{"compound": "ordered PbS0.5Se0.5", "space_group": "Fmmm", "method": "DFT-PBEsol", "mean atomic volume [Å^3/atom]": 27.0}
{"compound": "ordered HgAl0.5In3.5Sb4Te", "space_group": "Pm", "method": "DFT-PBEsol", "mean atomic volume [Å^3/atom]": 34.2}
{"compound": "calcium metavanadate", "space_group": "C2/c", "method": "DFT-PBEsol", "mean atomic volume [Å^3/atom]": 16.0}
{"compound": "Bi2SbAs5Te6", "space_group": "Pm", "method": "SCAN+rVV10", "remark": "doubtful: it relaxed to a cell whose proportions differ from the given one's by over 8%", "mean atomic volume [Å^3/atom]": 28.0}
{"compound": "AlBaCa2", "space_group": "P21/m", "method": "DFT-PBEsol", "mean atomic volume [Å^3/atom]": 38.0}
{"compound": "Cu4In4Te3SeS4", "space_group": "P1", "method": "vdW-DF2", "mean atomic volume [Å^3/atom]": 28.1}
{"compound": "PdRu4Si5", "space_group": "P4/mmm", "method": "PET-OMat-S (machine-learned potential)", "mean atomic volume [Å^3/atom]": 13.0}
{"compound": "NiPtSi4", "space_group": "P4/mmm", "method": "TM", "mean atomic volume [Å^3/atom]": 14.4}
{"compound": "V3MoB4", "space_group": "Pm", "method": "DFT (r2SCAN)", "mean atomic volume [Å^3/atom]": 9.3}
{"compound": "BiSbSeTe2", "space_group": "P2/m", "method": "PET-OMAD-S+D3(BJ) (machine-learned potential)", "mean atomic volume [Å^3/atom]": 28.9}
{"compound": "As12Be3Ge5SiZn3", "space_group": "C2", "method": "DFT-PBEsol", "mean atomic volume [Å^3/atom]": 20.9}
{"compound": "Au2Ge2Np", "space_group": "Fmmm", "method": "DFT (r2SCAN)", "remark": "not the ground state", "mean atomic volume [Å^3/atom]": 20.2}
{"compound": "CdMgS2SeZn", "space_group": "C2", "method": "PET-OMat-S (machine-learned potential)", "mean atomic volume [Å^3/atom]": 24.2}
{"compound": "ordered Hg0.25Cd0.75S", "space_group": "Amm2", "method": "WC", "mean atomic volume [Å^3/atom]": 24.6}
{"compound": "Am2AsP", "space_group": "P4/mmm", "method": "DFT (r2SCAN)", "mean atomic volume [Å^3/atom]": 25.3}
{"compound": "AlGaSe4Te", "space_group": "I-4", "method": "DFT (LDA)", "mean atomic volume [Å^3/atom]": 24.1}
{"compound": "CaO2Zn", "space_group": "Pnma", "method": "rigid-ion Morse (force field)", "mean atomic volume [Å^3/atom]": 11.6}
{"compound": "Fe2Mn", "space_group": "Fmmm", "method": "DFT-PBEsol", "mean atomic volume [Å^3/atom]": 10.7}
{"compound": "CuPdSc2", "space_group": "P4/mmm", "method": "r2SCAN+SOC", "mean atomic volume [Å^3/atom]": 17.4}
{"compound": "AlCCrTa", "space_group": "P63mc", "method": "PET-OMat-S (machine-learned potential)", "mean atomic volume [Å^3/atom]": 13.0}
{"compound": "C3N6Y2", "space_group": "C2/m", "method": "DFT-PBEsol", "mean atomic volume [Å^3/atom]": 12.5}
{"compound": "Al4Co3Ir", "space_group": "Pmmm", "method": "hybrid DFT (HSE06)", "mean atomic volume [Å^3/atom]": 11.8}
{"compound": "ordered Hf1.5Zr0.5MoGe2", "space_group": "Amm2", "method": "DFT (r2SCAN)", "mean atomic volume [Å^3/atom]": 17.4}
{"compound": "Al2Co5Cu3", "space_group": "Pm", "method": "PET-OMat-S (machine-learned potential)", "mean atomic volume [Å^3/atom]": 11.8}